DFT-r2SCAN run on NiMn₂Hf₃ (P4/mmm) finished: interband ε2 (0.5 eV) = 33, interband ε2 (0.75 eV) = 40, interband ε2 (1 eV) = 40, interband ε2 (1.25 eV) = 35, interband ε2 (1.5 eV) = 28, interband ε2 (2 eV) = 17
r2SCAN+U run on NbCoBa₂O₆ (I4/mmm) finished: calculated band gap = 1.5 eV
r2SCAN+rVV10 run on Cd₂AgK₃Cl₉ (P-3m1) finished: formation energy = -1.6 eV per atom
r2SCAN+U+rVV10 run on CrCaRb₂Cl₆ (I4/mmm) finished: hole mass (in the ab plane) = 17 m_e, hole mass (along c) = 1.0 m_e
DFT-r2SCAN run on NpTlLiS₃ (Cmcm) finished: electrons per atom (filled shells, S 3p) = 4.6, band centre from the valence band top (filled shells, S 3p) = -2.15 eV
r2SCAN+U run on CoZn₂F₆ (R3) finished: Neel temperature = 0.31 K, mean field temperature = 0.86 K, Curie Weiss temperature = -2.4 K, magnon bandwidth = 0.28 meV, fastest magnon speed = 0.16 km/s
DFT-r2SCAN run on GaMg₂YGe₂ (Pmc2₁) finished: plasma frequency = 3.42 eV, rms Fermi velocity = 4.88 ×10⁵ m/s, resistivity times mean free path = 21.6 ×10⁻¹⁶ Ω m², lowest plasma frequency = 2.92 eV, highest plasma frequency = 3.81 eV, resistivity times mean free path along best axis = 16.9 ×10⁻¹⁶ Ω m²
DFT-r2SCAN run on GaRu₂Y₂ (Immm) finished: volume = 20 Å³ per atom
DFT-r2SCAN run on Zn₂Au₃Sr₃ (Cmcm) finished: daylight through a 10 nm film = 33 %, width of hyperbolic range = 0.00 eV, mean interband ε2 from 800 to 2500 nm = 38
DFT-r2SCAN run on GaZn₃Cu₄La₂ (P-4m2) finished: formation energy = -0.3 eV per atom
DFT-r2SCAN run on Ga₃Li₂SbO₈ (R-3m), 121Sb nuclear gamma resonance (NGR) spectrum finished: isomer shift against InSb (Sb) = 7.67 mm/s, quadrupole coupling (Sb) = 2.85 mm/s, field gradient Vzz (Sb) = -6.51 ×10²¹ V/m², field gradient's asymmetry (Sb) = 0.00
DFT-r2SCAN run on MoAg₂Te₄O₁₂ (C2/c) finished: electrons per atom (filled shells, Te 5p) = 1.9, band centre from the valence band top (filled shells, Te 5p) = -4.69 eV, electrons per atom (filled shells, O 2p) = 4.9, band centre from the valence band top (filled shells, O 2p) = -3.26 eV
DFT-r2SCAN run on Mg₅La (P6/mmm) finished: plasma frequency = 3.50 eV, rms Fermi velocity = 4.87 ×10⁵ m/s, resistivity times mean free path = 20.9 ×10⁻¹⁶ Ω m², lowest plasma frequency = 3.10 eV, highest plasma frequency = 4.18 eV, resistivity times mean free path along best axis = 14.6 ×10⁻¹⁶ Ω m²
DFT-r2SCAN run on PdLa₄Ge (Pmmn) finished: colour CIELAB (L*) = 80, colour CIELAB (a*) = -3, colour CIELAB (b*) = 3, colour CIELAB (C*) = 4
r2SCAN+U+rVV10 run on Cu₂BaTlCl₆ (C2/c) finished: band centre from the Fermi level (filled shells, Cu 3d) = -3.08 eV, electrons per atom (filled shells, Cl 3p) = 5.6, band centre from the Fermi level (filled shells, Cl 3p) = -3.09 eV
DFT-r2SCAN run on RuMn₂Cr (P4/mmm) finished: nearest neighbours (Cr–Mn) = 2.61 Å, nearest neighbours (Mn–Ru) = 2.61 Å
r2SCAN+rVV10 run on C9H5ClN2O2 (P-1) finished: mean Bader charge (C) = 0.50 e, mean Bader charge (H) = 0.11 e, mean Bader charge (O) = -1.14 e, mean Bader charge (N) = -1.27 e, mean Bader charge (Cl) = -0.24 e
DFT-HSE06 run on Al4GeO8 (C2/m) finished: calculated band gap = 6.0 eV
DFT-r2SCAN run on GaInTeO₆ (P-31c) finished: formation energy = -1.6 eV per atom
DFT-r2SCAN run on Cu₈Sr₁₆O₂₃ (P-1) finished: nearest neighbours (Cu–O) = 1.88 Å, nearest neighbours (Sr–O) = 2.46 Å
DFT-r2SCAN run on Ca2Au3Si (Pmm2) finished: volume = 22 Å³ per atom
r2SCAN+U+rVV10 run on MnCuBr₅ (C2/c) finished: nearest neighbours (Cu–Br) = 2.38 Å, nearest neighbours (Mn–Br) = 2.49 Å
DFT-r2SCAN run on TaRb₂OF₅ (I4mm) finished: cohesive energy with spin-orbit coupling = 5.10 eV/atom
r2SCAN+rVV10 run on Al₄MnCdSe₈ (P-4) finished: electron density of states mass = 0.37 m_e, effective density of conduction states at 300 K = 5.5e+18 per cm³, distance to the next conduction band of its spin = 0.18 eV, hole mass = 2.8 m_e, hole density of states mass = 3.4 m_e, effective density of valence states at 300 K = 1.5e+20 per cm³
r2SCAN+rVV10 run on IrAsS4 (C2/m) finished: bulk modulus = 49 GPa
r2SCAN+U run on MnMgO₂ (Fd-3m) finished: nearest neighbours (Mg–O) = 2.12 Å, nearest neighbours (Mn–O) = 2.21 Å
r2SCAN+rVV10 run on Nd₄NaN₂I₇ (Pna2₁) finished: electron mass (along c) = 4.4 m_e, electron mass (along b) = 6.4 m_e, electron mass (along a) = 40 m_e
DFT-r2SCAN run on Pt₂Y₇Se₂ (Imm2) finished: resistivity times mean free path along worst axis = 158 ×10⁻¹⁶ Ω m²
r2SCAN+U+rVV10 run on NiRb₂Br₆ (Fm-3m) finished: calculated band gap = 0.0 eV
r2SCAN shifted to the HSE06 gap + spin-orbit coupling run on WSe2 (P63mc) finished: calculated onset above band gap = 0.22 eV, onset of direct absorption at 10 per μm = 2.22 eV, direct absorption at 589 nm = 6.8 per μm, efficiency of an ideal solar cell 0.5 μm thick by direct absorption = 24.2 %
DFT-HSE06 run on LiNiIrF6 (P42nm) finished: calculated least direct gap = 4.29 eV, calculated band gap with spin-orbit coupling = 4.04 eV
DFT-r2SCAN run on In₃Ag₂PdY₃ (P-62m) finished: colour CIELAB (L*) = 76, colour CIELAB (a*) = -3, colour CIELAB (b*) = 5, colour CIELAB (C*) = 6